LDA on r2SCAN+rVV10 geometries predicts that a free-standing HfO$_{2}$ slab (parent phase: tetragonal P42/nmc, orientation: (101), cation layers: 6) (indexed on a 3.6 × 3.6 × 5.2 Å cell, 1×2 cell, bare, doped with 2 Y for Hf and 1 O vacancy per 89 Å² cell, dopants in the outermost cation layer) (remark: the same calculation in r2SCAN+rVV10 missed its lab check; the doped film is only metastable; the doped film is only metastable with the dopants in the middle) has an Y segregation energy relative to the slab centre (negative if favourable) of -0.788 eV per Y. r2SCAN+rVV10 predicts that a freestanding (01-12)-oriented α-Al$_{2}$O$_{3}$ (corundum structure, R-3c) film 8 cation layers thick (indexed on a 4.8 × 4.8 × 13.0 Å cell, 2×2 cell, bare, doped with 1 Y for Al per 97 Å² cell, dopants in the outermost cation layer) (remark: this method missed its lab check) has an Y segregation energy relative to the slab centre (negative if favourable) of -2.520 eV per Y. PBEsol on r2SCAN+rVV10 geometries gives a free-standing ZrO$_{2}$ slab (parent phase: tetragonal P42/nmc, orientation: (101), cation layers: 6) (bare slab with 2 Y replacing surface-layer Zr and 1 oxygen vacancy per 45 Å² in-plane cell, indices in the 3.6 × 3.6 × 5.2 Å basis) (remark: the same calculation in r2SCAN+rVV10 missed its lab check; the doped film is only metastable with the dopants in the middle) an Y segregation energy relative to the slab centre (negative if favourable) of -0.463 eV per Y. one-shot HSE06 on r2SCAN+rVV10 orbitals and geometries predicts that a free-standing (100) slab of polar orthorhombic (Pca21) Hf$_{0.5}$Zr$_{0.5}$O$_{2}$ with 6 cation layers (polar axis c, Hf and Zr in alternate planes, 1×2 cell, bare, doped with 2 Y for Hf and 1 O vacancy per 51 Å² cell, dopants in the second cation layer at the face with the lower vacuum level before doping) (remark: the same calculation in r2SCAN+rVV10 missed its lab check; the doped film is only metastable; the doped film is only metastable with the dopants in the middle) has an Y segregation energy relative to the slab centre (negative if favourable) of -0.042 eV per Y.